First-principles data

* inelastic electron–C4H2 collision yielding the cation C2H⁺ and the anion C2H⁻ in the gas phase, parent molecule: butadiyne: r²SCAN-D4//ωB97X-D3(BJ) (remark: not checked against measurements) thermodynamic threshold (T = 0 K) 15.45 eV
* dissociative electron attachment to gas-phase Zn(SiH3)2 producing Zn(SiH3)⁻ and SiH3: CCSD(T)//ωB97X-D3(BJ) (remark: not checked against measurements) thermodynamic threshold (T = 0 K) 1.57 eV
* gas-phase electron-impact dissociative ionization SiHClBrI + e⁻ → I⁺ + SiHClBr + 2e⁻: ωB97M-V//ωB97X-D3(BJ) (remark: not checked against measurements) thermodynamic threshold (T = 0 K) 13.40 eV
* dissociative electron attachment to gas-phase CClBr2I yielding CBr2I⁻ + Cl: r²SCAN-D4//ωB97X-D3(BJ) (remark: not checked against measurements) thermodynamic threshold (T = 0 K) 0.36 eV
* dissociative electron attachment to gas-phase MoCl2(OH) yielding MoCl(OH)⁻ + Cl: CCSD(T)//ωB97X-D3(BJ) (remark: not checked against measurements) thermodynamic threshold (T = 0 K) 2.57 eV
* electron-induced dipolar dissociation of gaseous RuOBr3 into O⁻ and RuBr3⁺: PBE0-D3(BJ)//ωB97X-D3(BJ) (remark: not checked against measurements; a ground state's spin is unsure) thermodynamic threshold (T = 0 K) 11.78 eV
* dissociative electron attachment to gas-phase AlFBr2 yielding AlFBr⁻ + Br: ωB97M-V//ωB97X-D3(BJ) (remark: not checked against measurements) thermodynamic threshold (T = 0 K) 1.83 eV
* dissociative attachment process e + YOBr → O⁻ + YBr in the gas phase: CCSD(T)//ωB97X-D3(BJ) (remark: not checked against measurements) thermodynamic threshold (T = 0 K) 5.21 eV